First-principles data

Calculations on a Ge_{Si}-N_{Si} pair in diamond cubic Si (charge 0, spin 1/2, about C3v symmetry, nucleus: Si with 4 Si at 2.35 to 2.36 Å, 7.6 Å from the atom with the most spin, mean of 3 alike) with HSE06 (remark: sensitive to the k-mesh) yield a net spin on the atom (in its Voronoi cell) of 0.007 electrons, a net s spin on the atom (in its PAW sphere) of 0.001 electrons and a net p spin on the atom (in its PAW sphere) of 0.002 electrons. Calculations on interstitial F next to interstitial F in 4H-SiC [P63mc] (4H polytype, charge -1, spin 1/2, about Cs symmetry, nucleus: Si with 4 C at 1.89 Å, 3.04 Å from the atom with the most spin) with r2SCAN on HSE06 geometries (remark: this charge is never the stable one) yield a net spin on the atom (in its Voronoi cell) of 0.002 electrons.